Calculated properties

| Formula | Symmetry | System | Functional | Remark | Result |
|---|---|---|---|---|---|
| Po2Th | P-3m1 | - | r2SCAN+rVV10 | - | theoretical VBM–CBM gap 1.33 eV |
| NaO2Pr | I4_1/amd | zirconium substituting for praseodymium (Zr_Pr), at the chemical potential limit most favorable to the defect | r2SCAN with HSE06 band edges | further charges may be stable | defect formation energy at the valence band maximum (q = +1) -2.75 eV; defect formation energy at the valence band maximum (q = 0) 1.57 eV |